r²SCAN shifted to the HSE06 gap predicts that Gd3(BO3)2F3 [C2/c, No. 15] has a static refractive index n(0) of 1.72, a clamped-ion dielectric permittivity ε(∞) of 2.96, a refractive index at a wavelength of 589 nm of 1.73, a long-wavelength Δn of 0.027, a birefringence at 589 nm of 0.027 and an Abbe number of 86.
r²SCAN shifted to the HSE06 gap predicts that perovskite LaErO3 has a static refractive index n(0) of 1.97, a clamped-ion dielectric permittivity ε(∞) of 3.88, a refractive index at a wavelength of 589 nm of 2.00, a long-wavelength Δn of 0.046, a birefringence at 589 nm of 0.049 and an Abbe number of 46.
r²SCAN shifted to the HSE06 gap gives CdC7H2O6·3H2O [P1] a static refractive index n(0) of 1.71, a clamped-ion dielectric permittivity ε(∞) of 2.92, a refractive index at a wavelength of 589 nm of 1.75, a long-wavelength Δn of 0.401, a birefringence at 589 nm of 0.450 and an Abbe number of 25.
r²SCAN+rVV10 shifted to the HSE06 gap predicts that C14H10Cl2N2 [P21/c, No. 14] has a static refractive index n(0) of 1.99, a clamped-ion dielectric permittivity ε(∞) of 3.96, a refractive index at a wavelength of 589 nm of 2.17, a long-wavelength Δn of 0.525, a birefringence at 589 nm of 0.725 and an Abbe number of 5.7.
r²SCAN+rVV10 shifted to the HSE06 gap predicts that vacancy-ordered double perovskite cesium hexachlorohafnate has a static refractive index n(0) of 1.76, a clamped-ion dielectric permittivity ε(∞) of 3.10, a refractive index at a wavelength of 589 nm of 1.79, an Abbe number of 36, a photon energy at which the direct absorption coefficient reaches 1 μm⁻¹ of 5.66 eV and a calculated optical absorption onset relative to E_g of 0.13 eV.
r²SCAN+rVV10 shifted to the HSE06 gap gives C16H26O2S2 [P-1, No. 2] a static refractive index n(0) of 1.72, a clamped-ion dielectric permittivity ε(∞) of 2.95, a refractive index at a wavelength of 589 nm of 1.75, a long-wavelength Δn of 0.197, a birefringence at 589 nm of 0.226 and an Abbe number of 31.
r²SCAN+U shifted to the HSE06 gap predicts that SrFeO2Cl [C2/m] has a static refractive index n(0) of 1.85, a clamped-ion dielectric permittivity ε(∞) of 3.44, a refractive index at a wavelength of 589 nm of 1.91, a long-wavelength Δn of 0.109, a birefringence at 589 nm of 0.140 and an Abbe number of 22.
r²SCAN shifted to the HSE06 gap gives Ag3Sn2Si3P6 [I-43m, No. 217] a static refractive index n(0) of 4.39, a clamped-ion dielectric permittivity ε(∞) of 19.3, a refractive index at a wavelength of 589 nm of 4.07, a photon energy at which the direct absorption coefficient reaches 1 μm⁻¹ of 0.55 eV, a calculated optical absorption onset relative to E_g of 0.04 eV and a photon energy at which the direct absorption coefficient reaches 10 μm⁻¹ of 0.90 eV.